First-principles data

r2SCAN+rVV10 gives the (001) surface of Mn4GeS8 (F-43m) (9.3 Å film) a calculated energy gap of 0.0 eV.
DFT-r2SCAN predicts that Cd substituting for Ga (site 1 of 4) in Ga6P5Sb (Cm) (1 in 18) has a ΔE$_{sub}$ of 1.2 eV.
DFT-PBEsol gives a neutral B interstitial in Hf3C2Si (P63/mmc) (36-atom cell, from the pure elements) an E$_{form}$ of -0.2 eV.
DFT-r2SCAN gives HfZrPd$_{2}$Ge$_{2}$ (Pmn2$_{1}$) a mean atomic volume of 17 Å³ per atom.